Computed values

compound; system; functional; remark; thermochemical threshold energy at 0 K [eV]
gas-phase dissociative electron attachment e⁻ + ZrF2(NMe2) → ZrF(NMe2) + F⁻; -; B2GP-PLYP-D3(BJ)//ωB97X-D3(BJ); "not checked against measurements; a ground state's spin is unsure"; 3.69
gas-phase dissociative ionization e⁻ + SiHMe(OEt)2 → SiHMe(OEt) + OEt⁺ (rearranged) + 2 e⁻; -; ωB97M-V//ωB97X-D3(BJ); not checked against measurements; 11.38
the gas-phase dissociative ionization e⁻ + MnCp → Mn + Cp⁺ + 2 e⁻; -; CCSD(T)//ωB97X-D3(BJ); not checked against measurements; 10.93
the gas-phase dissociative ionization e⁻ + Se(CF3)Cl → SeCl + CF3⁺ + 2 e⁻; -; B2GP-PLYP-D3(BJ)//ωB97X-D3(BJ); not checked against measurements; 11.49
gas-phase dissociative electron attachment e⁻ + SiMe3(OH) → SiMe2(OH) + CH3⁻; -; CCSD(T)//ωB97X-D3(BJ); not checked against measurements; 3.93
dissociative ionization of gaseous CoCl(OH) to CoCl⁺ + OH + 2e⁻ by electron impact; -; r2SCAN-D4//ωB97X-D3(BJ); not checked against measurements; 12.87
the gas-phase ion-pair formation e⁻ + PtCl(CO) → PtCl⁻ + CO⁺ + e⁻; -; r2SCAN-D4//ωB97X-D3(BJ); not checked against measurements; 14.56
reaction WO2Cl2(g) + e⁻ → WO2Cl⁺(g) + Cl(g) + 2e⁻; -; ωB97M-V//ωB97X-D3(BJ); not checked against measurements; 14.13
the gas-phase dissociative electron attachment e⁻ + AcOEt → CH3C(O)OCH2 + CH3⁻; parent molecule: ethyl acetate; ωB97M-V//ωB97X-D3(BJ); "not checked against measurements; a structure keeps a stray imaginary mode"; 3.74
free-electron attachment to vapor-phase CoCl2(OH2) releasing one chlorine atom and leaving CoCl(OH2)⁻ as a loosely bound adduct of its fragments; -; B2GP-PLYP-D3(BJ)//ωB97X-D3(BJ); "not checked against measurements; a ground state's spin is unsure"; 3.20
gas-phase dissociative ionization e⁻ + GeCl3(OMe) → GeCl3⁺ + OCH3 + 2 e⁻; -; B2GP-PLYP-D3(BJ)//ωB97X-D3(BJ); not checked against measurements; 12.16
the gas-phase ion-pair formation e⁻ + GeH2(PH3) → GeH2⁻ + PH3⁺ + e⁻; -; r2SCAN-D4//ωB97X-D3(BJ); not checked against measurements; 9.41
polar dissociation of an isolated SiCl3(NH2) molecule to SiCl2(NH2)⁺ and Cl⁻ by electron impact; -; ωB97M-V//ωB97X-D3(BJ); not checked against measurements; 8.13
electron-attachment-induced CO loss from gas-phase FeH(CO)2 giving FeH(CO)⁻; -; B2GP-PLYP-D3(BJ)//ωB97X-D3(BJ); "not checked against measurements; a ground state's spin is unsure; spin-contaminated"; 0.14
the gas-phase dissociative ionization e⁻ + InMe2(OSiH3) → InMe2⁺ + SiH3O + 2 e⁻; -; B2GP-PLYP-D3(BJ)//ωB97X-D3(BJ); not checked against measurements; 10.16
electron-induced dipolar dissociation of gaseous SiH3(CF3) into SiH3⁺ and CF3⁻; -; ωB97M-V//ωB97X-D3(BJ); not checked against measurements; 9.86
polar dissociation of an isolated SiCl3I molecule to SiCl3⁺ and I⁻ by electron impact; -; ωB97M-V//ωB97X-D3(BJ); not checked against measurements; 7.90
reaction SnFCl2(g) + e⁻ → SnCl2⁺(g) + F(g) + 2e⁻; -; r2SCAN-D4//ωB97X-D3(BJ); not checked against measurements; 12.87
gas-phase ion-pair formation e⁻ + GaMe3(PMe3) → GaMe3⁻ + PMe3⁺ + e⁻; -; B2GP-PLYP-D3(BJ)//ωB97X-D3(BJ); not checked against measurements; 8.70
dissociative electron capture by gaseous CoF2Cl to give CoFCl + F⁻; -; r2SCAN-D4//ωB97X-D3(BJ); not checked against measurements; 0.42
reaction GeHF(g) + e⁻ → GeH⁺(g) + F(g) + 2e⁻; -; r2SCAN-D4//ωB97X-D3(BJ); not checked against measurements; 13.27
reaction CoBr(g) + e⁻ → Co⁺(g) + Br⁻(g) + e⁻; -; r2SCAN-D4//ωB97X-D3(BJ); "not checked against measurements; the double hybrid and the other functionals disagree"; 8.12
the gas-phase dissociative ionization e⁻ + NiF(dmap) → Ni(dmap)⁺ + F + 2 e⁻; dmap: 1-dimethylamino-2-propoxo; ωB97M-V//ωB97X-D3(BJ); not checked against measurements; 11.71
H atom elimination from MoHF upon gas-phase electron capture to leave the MoF⁻ anion; -; PBE0-D3(BJ)//ωB97X-D3(BJ); "not checked against measurements; a ground state's spin is unsure"; 1.83
gas-phase dissociative electron attachment e⁻ + TiCl2(NEtMe) → TiCl(NEtMe)⁻ (rearranged) + Cl; -; ωB97M-V//ωB97X-D3(BJ); not checked against measurements; 4.07
gas-phase dissociative electron attachment e⁻ + TiEtCl → TiEt⁻ + Cl; -; CCSD(T)//ωB97X-D3(BJ); not checked against measurements; 4.27
dissociative electron capture by gaseous LuF2 to give LuF + F⁻; -; ωB97M-V//ωB97X-D3(BJ); not checked against measurements; 2.31
the gas-phase dissociative electron attachment e⁻ + MoOCl(NEtMe) → MoCl(NEtMe)⁻ + O; -; r2SCAN-D4//ωB97X-D3(BJ); "not checked against measurements; a ground state's spin is unsure"; 5.65
electron-induced dipolar dissociation of gaseous AsH(CF3) into AsH⁺ and CF3⁻; -; B2GP-PLYP-D3(BJ)//ωB97X-D3(BJ); not checked against measurements; 10.27
dissociative ionization of gaseous FeCl(CO)4 to FeCl(CO)3⁺ + CO + 2e⁻ by electron impact; -; r2SCAN-D4//ωB97X-D3(BJ); not checked against measurements; 9.83
the gas-phase dissociative ionization e⁻ + MoOBr2 → MoBr2 + O⁺ + 2 e⁻; -; ωB97M-V//ωB97X-D3(BJ); not checked against measurements; 20.28
polar dissociation of an isolated SiCl2Br2 molecule to SiClBr2⁺ and Cl⁻ by electron impact; -; CCSD(T)//ωB97X-D3(BJ); not checked against measurements; 8.69